Compound & Space group & Functional & Result \\
\hline
KAsSe2 & C2/c & r2SCAN meta-GGA & change of the mean refractive index with pressure 63.64 10⁻³ per GPa; largest acousto-optic figure of merit for longitudinal sound 152.04 10⁻¹⁵ s³/kg; largest Brillouin figure n⁷p²/ρv 4809.8 10⁻⁹ m² s/kg \\
Ba2PCl & R-3m & r2SCAN+rVV10 & change of the mean refractive index with pressure 33.94 10⁻³ per GPa; largest stress-optic coefficient 21.26 per TPa; largest acousto-optic figure of merit for longitudinal sound 84.29 10⁻¹⁵ s³/kg; largest Brillouin figure n⁷p²/ρv 1227 10⁻⁹ m² s/kg \\
K2TiCl6 & I4/m & r2SCAN+rVV10 & change of the mean refractive index with pressure 48.18 10⁻³ per GPa; largest stress-optic coefficient 49.3 per TPa; largest acousto-optic figure of merit for longitudinal sound 81.39 10⁻¹⁵ s³/kg; largest Brillouin figure n⁷p²/ρv 704.3 10⁻⁹ m² s/kg \\
K3SbTe3 & P2_13 & r2SCAN+rVV10 & change of the mean refractive index with pressure 97.93 10⁻³ per GPa; largest stress-optic coefficient 52.06 per TPa; largest acousto-optic figure of merit for longitudinal sound 226.86 10⁻¹⁵ s³/kg; largest Brillouin figure n⁷p²/ρv 1314 10⁻⁹ m² s/kg \\
Zn2SbP2I & C2/c & r2SCAN+rVV10 & change of the mean refractive index with pressure 11.25 10⁻³ per GPa; largest stress-optic coefficient 17.42 per TPa; largest acousto-optic figure of merit for longitudinal sound 9.22 10⁻¹⁵ s³/kg; largest Brillouin figure n⁷p²/ρv 902 10⁻⁹ m² s/kg \\
rock-salt BaS & - & r2SCAN+rVV10 & change of the mean refractive index with pressure 10.92 10⁻³ per GPa; largest stress-optic coefficient 13.93 per TPa; largest acousto-optic figure of merit for longitudinal sound 9.00 10⁻¹⁵ s³/kg \\
Cd3PI3 & Pmm2 & r2SCAN+rVV10 & change of the mean refractive index with pressure 32.70 10⁻³ per GPa; largest stress-optic coefficient 68.4 per TPa; largest acousto-optic figure of merit for longitudinal sound 94.32 10⁻¹⁵ s³/kg; largest Brillouin figure n⁷p²/ρv 1126.7 10⁻⁹ m² s/kg \\
Rb3KI4 & Pm-3m & r2SCAN+rVV10 & change of the mean refractive index with pressure 34.64 10⁻³ per GPa; largest stress-optic coefficient 18.7 per TPa; largest acousto-optic figure of merit for longitudinal sound 26.25 10⁻¹⁵ s³/kg; largest Brillouin figure n⁷p²/ρv 219.8 10⁻⁹ m² s/kg \\
Ca2SnS4 & Cmmm & r2SCAN+rVV10 & change of the mean refractive index with pressure 13.10 10⁻³ per GPa; largest stress-optic coefficient 6.8 per TPa; largest acousto-optic figure of merit for longitudinal sound 9.50 10⁻¹⁵ s³/kg \\
PbCuSF & P4/nmm & r2SCAN+rVV10 & change of the mean refractive index with pressure -2.02 10⁻³ per GPa; largest stress-optic coefficient 28.3 per TPa; largest acousto-optic figure of merit for longitudinal sound 15.13 10⁻¹⁵ s³/kg; largest Brillouin figure n⁷p²/ρv 290.1 10⁻⁹ m² s/kg \\
BaNH & Pnma & r2SCAN+rVV10 & change of the mean refractive index with pressure 40.88 10⁻³ per GPa; largest acousto-optic figure of merit for longitudinal sound 207.36 10⁻¹⁵ s³/kg; largest Brillouin figure n⁷p²/ρv 380 10⁻⁹ m² s/kg \\
LiAgI2 & I-42d & r2SCAN+rVV10 & change of the mean refractive index with pressure 27.27 10⁻³ per GPa; largest stress-optic coefficient 76 per TPa; largest acousto-optic figure of merit for longitudinal sound 40.49 10⁻¹⁵ s³/kg; largest Brillouin figure n⁷p²/ρv 439 10⁻⁹ m² s/kg \\
CaAgTeF & P4/nmm & r2SCAN+rVV10 & change of the mean refractive index with pressure 2.87 10⁻³ per GPa; largest stress-optic coefficient 16.95 per TPa; largest acousto-optic figure of merit for longitudinal sound 3.20 10⁻¹⁵ s³/kg; largest Brillouin figure n⁷p²/ρv 141 10⁻⁹ m² s/kg \\
CsAgH2 & P4/mmm & r2SCAN+rVV10 & change of the mean refractive index with pressure 69.94 10⁻³ per GPa; largest stress-optic coefficient 69 per TPa; largest acousto-optic figure of merit for longitudinal sound 204.24 10⁻¹⁵ s³/kg; largest Brillouin figure n⁷p²/ρv 1042.6 10⁻⁹ m² s/kg \\
Zn(NO3)2 & Pa-3 & r2SCAN meta-GGA & change of the mean refractive index with pressure 7.58 10⁻³ per GPa; largest stress-optic coefficient 43.66 per TPa; largest acousto-optic figure of merit for longitudinal sound 5.45 10⁻¹⁵ s³/kg; largest Brillouin figure n⁷p²/ρv 170.8 10⁻⁹ m² s/kg \\
InNbF6 & R-3 & r2SCAN+rVV10 & change of the mean refractive index with pressure 59.77 10⁻³ per GPa; largest acousto-optic figure of merit for longitudinal sound 120.7 10⁻¹⁵ s³/kg; largest Brillouin figure n⁷p²/ρv 855 10⁻⁹ m² s/kg \\
Rb2SiF6 & Fm-3m & r2SCAN+rVV10 & change of the mean refractive index with pressure 12.51 10⁻³ per GPa; largest stress-optic coefficient 2.39 per TPa; largest acousto-optic figure of merit for longitudinal sound 3.70 10⁻¹⁵ s³/kg; largest Brillouin figure n⁷p²/ρv 53.0 10⁻⁹ m² s/kg \\
Rb2S2 & Immm & r2SCAN+rVV10 & change of the mean refractive index with pressure 24.60 10⁻³ per GPa; largest stress-optic coefficient 26.43 per TPa; largest acousto-optic figure of merit for longitudinal sound 21.9 10⁻¹⁵ s³/kg; largest Brillouin figure n⁷p²/ρv 333.9 10⁻⁹ m² s/kg \\
CsKS & Pnma & DFT (PBEsol) & change of the mean refractive index with pressure 16.58 10⁻³ per GPa; largest stress-optic coefficient 7.31 per TPa; largest acousto-optic figure of merit for longitudinal sound 8.11 10⁻¹⁵ s³/kg; largest Brillouin figure n⁷p²/ρv 137.7 10⁻⁹ m² s/kg \\
K2SiP2 & Ibam & r2SCAN meta-GGA & change of the mean refractive index with pressure 12.80 10⁻³ per GPa; largest stress-optic coefficient 31.68 per TPa; largest acousto-optic figure of merit for longitudinal sound 20.53 10⁻¹⁵ s³/kg; largest Brillouin figure n⁷p²/ρv 1008.7 10⁻⁹ m² s/kg \\
Tl4BaV2O8 & I41/a & r2SCAN+rVV10 & change of the mean refractive index with pressure 38.49 10⁻³ per GPa; largest acousto-optic figure of merit for longitudinal sound 79.7 10⁻¹⁵ s³/kg; largest Brillouin figure n⁷p²/ρv 1060.1 10⁻⁹ m² s/kg \\
Mg2SbI & I-42d & DFT (PBEsol) & change of the mean refractive index with pressure 13.99 10⁻³ per GPa; largest stress-optic coefficient 89.48 per TPa; largest acousto-optic figure of merit for longitudinal sound 13.74 10⁻¹⁵ s³/kg; largest Brillouin figure n⁷p²/ρv 275.7 10⁻⁹ m² s/kg \\
K3Cu3P2 & R-3m & r2SCAN meta-GGA & change of the mean refractive index with pressure 44.58 10⁻³ per GPa; largest stress-optic coefficient 105.05 per TPa; largest acousto-optic figure of merit for longitudinal sound 168.29 10⁻¹⁵ s³/kg; largest Brillouin figure n⁷p²/ρv 1649.3 10⁻⁹ m² s/kg \\
CsBrCl2 & Pnma & r2SCAN+rVV10 & change of the mean refractive index with pressure 55.43 10⁻³ per GPa; largest stress-optic coefficient 134.5 per TPa; largest acousto-optic figure of merit for longitudinal sound 146.21 10⁻¹⁵ s³/kg; largest Brillouin figure n⁷p²/ρv 1635.7 10⁻⁹ m² s/kg \\